Task: estimate the GGA-PBEsol result for BeZn$_2$S$_3$ (P3m1, No. 156).
Answer: ΔH$_f$ -0.88 eV per atom

Task: estimate the GGA-PBE result for substitutional Si on the N site in ScN (I4/mmm, No. 139) (under -3% of biaxial strain in the (001) plane, 1 in 16).
Answer: lattice constant a 3.094 Å, c-axis length 4.710 Å, average distance from the impurity site to the 6 nearest atoms 2.401 Å and relative change in mean atomic volume 2.363 %

Q: What does GGA-PBE give for the (11-20) surface of Au3AgIn (P3m1) (9.2 Å film) (remark: doubtful)?
A: The average DOS within approximately ±0.2 eV of the Fermi level is 0.370 states/eV per atom.

Task: estimate the GGA-PBEsol result for Pb$_6$ZnSnSe$_3$Te$_5$ (Amm2, No. 38) (remark: doubtful: the cell and its end members may not have kept one structure).
Answer: mixing energy relative to Pb$_6$Sn$_2$Se$_3$Te$_5$ and Pb$_6$Zn$_2$Se$_3$Te$_5$ in the Amm2 structure 0.418 meV/atom

Task: estimate the r²SCAN+rVV10 result for a 2D form of SnGeBi$_4$Te$_8$ (C2/m, No. 12) (1 layer) (remark: doubtful: it includes the strain energy of another functional's geometry).
Answer: ΔH$_f$ -0.19 eV per atom

Q: What does r²SCAN+D3(BJ) give for a 2D form of HfZrS$_2$Se$_2$ (Cm, No. 8) (2 layers)?
A: The cleaving energy is 0.35 J/m2.

Task: estimate the PW91 result for a slab model of the (110) surface of AuInSn (about 9 Å thick, with Bi for the outermost In).
Answer: workfunction 4.20 eV

Task: estimate the GGA-PBE result for a MgO(110) slab (Fm$\bar{3}$m, No. 225) (8.9 Å film).
Answer: calculated energy band gap 2.10 eV
When bulk MgO (Fm-3m) is measured, the band gap is 7.83 eV.

Task: estimate the GGA-PBEsol result for CdBiS$_2$Br (C2/m, No. 12) (remark: doubtful: it includes the strain energy of another functional's geometry).
Answer: ΔH$_f$ -0.71 eV per atom

Q: What does LDA give for Y$_2$LuScTa$_4$O$_{16}$ (C2, No. 5)?
A: The average distance between Sc and its 8 nearest neighbours is 2.240 Å and the average distance between Lu and its 8 nearest neighbours is 2.287 Å.

Q: What does PBE+D3 give for a neutral Sb vacancy (site 3 of 3) in BiSb3Se2Te4 (Cm) (30-atom cell)?
A: The calculated largest eigenvalue gap in the neighborhood of the Fermi level is 0.351 eV and the calculated ε(lowest unoccupied) − ε(highest occupied) is 0.000 eV.

Q: What does GGA-PBEsol give for a δ-WN(11$\bar{2}$0) slab (7.1 Å film)?
A: The workfunction is 4.60 eV.
Measurements on WN (phase not stated) find a work function of 5 eV (capacitor top electrode material).

Task: estimate the GGA-PBEsol result for Hf2ReZn (Fm-3m).
Answer: ΔH$_f$ -0.29 eV per atom

Q: What does LAK give for GeCSi6 (R3) (remark: doubtful: it includes the strain energy of another functional's geometry)?
A: The mixing energy relative to GeSi$_3$ and CSi$_3$ in the R$\bar{3}$ structure is 157.2 meV/atom.

Q: What does GGA-PBEsol give for the (010) surface of GeSiAs2O (Cc) (9.5 Å film)?
A: The calculated energy band gap is 0.00 eV.

Task: estimate the RPBE result for the neutral N interstitial in RhIrO$_4$ (Cmmm, No. 65) (24-atom cell).
Answer: average DOS within approximately ±0.4 eV of the Fermi level 0.465 states/eV per atom

Q: What does GGA-PBEsol give for the (10-10) surface of SbTe (P-3m1) (5.0 Å film)?
A: The mean distance to the closest neighbouring atom is 2.815 Å, the slab thickness between the outermost nuclei is 4.525 Å and the closest atom–atom distance is 2.711 Å.

Q: What does SevenNet-l3i5 (machine-learned potential) give for an ordered In$_{0.5}$Ga$_{0.5}$Sb(11$\bar{2}$0) slab (P3m1, No. 156) (4.4 Å film)?
A: The surface formation energy is 0.29 J/m2.

Q: What does r²SCAN give for RbSn2AsBr2 (P-6m2)?
A: The lattice constant a is 4.257 Å and the c-axis length is 12.38 Å.

Task: estimate the GGA-PBEsol result for Cd$_2$Zn$_3$S$_3$Se$_2$ (R3m, No. 160).
Answer: reciprocal of the direction-averaged inverse hole effective mass 0.374 m₀

Task: estimate the PBE+D3(BJ) result for a 2D form of TaMoAs$_2$I$_2$ (Cm, No. 8) (1 layer).
Answer: cleaving energy 0.89 J/m2

Q: What does GGA-PBEsol give for ordered Si$_{0.25}$Ge$_{0.75}$ (Cmcm, No. 63)?
A: The ΔH$_f$ is 0.01 eV per atom.

Q: What does GGA-PBE give for Li$_2$Al$_2$Si$_3$GeO$_{12}$ (P1, No. 1)?
A: The average distance between Si and its 4 nearest neighbours is 1.643 Å.

Q: What does PBE+D3(BJ) give for substitutional As on the S site (6-fold site) in Sb$_2$S$_3$ (R$\bar{3}$m, No. 166) (under +1.5% of biaxial strain in the (0001) plane, 1 in 21)?
A: The calculated largest eigenvalue gap in the neighborhood of the Fermi level is 0.266 eV and the calculated ε(lowest unoccupied) − ε(highest occupied) is 0.000 eV.
In the lab, undoped Sb2S3 (Pnma) shows a band gap of 1.62 eV.